First-principles data

Compound & Case & Theory & Eckart transmission coefficient for the highest-energy transition state at 100 °C & Eckart transmission coefficient for the highest-energy transition state at 200 °C & Eckart transmission coefficient for the highest-energy transition state at 300 °C & Eckart transmission coefficient for the highest-energy transition state at 400 °C \\
\hline
the gas-phase protolysis RhF6 + (CH3)3CNH2 → Rh((CH3)3CNH)F5 + HF & - & ωB97M-V//ωB97X-D3(BJ) & 1 & 1 & 1 & 1 \\
gas-phase abstraction Rh(EtCp)(cod) + H → Rh(cyclo[C(CH2CH2)CHCHCHCH])(cod) + H2 & cod: 1,5-cyclooctadiene & ωB97M-V//ωB97X-D3(BJ) & 3.7 & 2.2 & 1.7 & 1.5 \\